Mn2CrSi (space group No. 225) by DFT-PBE -> G-modulus 117 GPa, Young's modulus (Y) 306 GPa
SrCaMnSb2 (space group No. 9) by DFT (r2SCAN) -> largest altermagnetic band splitting 0.23 eV, average AM spin splitting 0.030 eV, energy by which the lowest altermagnetic ordering is favored over its best non-AM competitor 18.4 meV per magnetic atom
beta-gallium oxide by DFT-PBE -> density 5.68 g/cm^3, energy above the lowest-energy combination of other phases -342 meV/atom, cohesive energy of the solid 4.75 eV atom⁻¹ [lab value: density = 5.863 g/cm³ (β), cohesive energy = 4.94 eV per atom (heats of formation)]
SrCdSiS4 (space group No. 82) by r2SCAN+rVV10 -> volume 23.4 Å3/atom
K3Cd2IrO6 (space group C2/m) by DFT (r2SCAN) -> density 6.05 g/cm^3, energy above the lowest-energy combination of other phases 16 meV/atom, cohesive energy of the solid 3.73 eV atom⁻¹, DOS at EF 0.11 per eV per atom
anti-La2O3-type Mg3Sb2 by hybrid DFT (HSE06) -> calculated smallest valence-to-conduction band separation at the same k-point 1.82 eV
Na2SO3 (space group P-3) by hybrid DFT (HSE06) -> net spin moment 0.00 Bohr magnetons per atom
ErIr2Si (space group No. 62) by DFT-PBE -> E_form -0.89 eV atom⁻¹
CsInTe2 (space group No. 15) by DFT (r2SCAN) -> volume 45.5 Å3/atom
Cu5Fe3Cr2S10 (space group No. 1) by hybrid DFT (HSE06) -> largest local moment 3.68 Bohr magnetons, Js 0.00 T
L12 Cu3Al (space group Pm-3m) by DFT (r2SCAN) -> incompressibility 152 GPa
TlLaF4 (space group No. 141) by hybrid DFT (HSE06) -> calculated smallest valence-to-conduction band separation at the same k-point 5.72 eV
Mn2C (space group Pbcn) by DFT (r2SCAN) -> largest local moment 2.56 Bohr magnetons, Js 1.98 T, absolute DOS spin polarization at EF 27 %, lowest energy among non-FM spin configurations, referenced to FM 10 meV per magnetic atom
γ-cadmium hydroxide by r2SCAN+D4 -> density 4.93 g/cm^3, energy above the lowest-energy combination of other phases -27 meV/atom [lab value: density = 4.81 g/cm³ (γ, monoclinic Im, powder, directly measured density, not X-ray)]
ThAsS (space group P4/nmm) by DFT-PBE -> net spin moment 0.00 Bohr magnetons per atom
CdZnS2 (space group No. 122) by HSEsol -> net spin moment 0.00 Bohr magnetons per atom